1. gas-phase dissociative ionization e⁻ + Hf(NEt2) → Hf + NEt2⁺ (rearranged) + 2 e⁻: B2GP-PLYP-D3(BJ)//ωB97X-D3(BJ) (remark: not checked against measurements; an atom's spin-orbit lowering may be too small) thermodynamic energy threshold E<sub>thr</sub> at 0 K 9.08 eV
2. the gas-phase dissociative electron attachment e⁻ + ScCl3(NCMe) → ScCl2(NCMe) + Cl⁻, NCMe: acetonitrile: r2SCAN-D4//ωB97X-D3(BJ) (remark: not checked against measurements) thermodynamic energy threshold E<sub>thr</sub> at 0 K 1.26 eV
3. gas-phase dissociative electron attachment e⁻ + GaH(OMe)2 → Ga(OMe)2⁻ + H: r2SCAN-D4//ωB97X-D3(BJ) (remark: not checked against measurements) thermodynamic energy threshold E<sub>thr</sub> at 0 K 1.15 eV
4. gas-phase dissociative electron attachment e⁻ + InMe3(SMe2) → InMe3⁻ + Me2S: r2SCAN-D4//ωB97X-D3(BJ) (remark: not checked against measurements) thermodynamic energy threshold E<sub>thr</sub> at 0 K 0.24 eV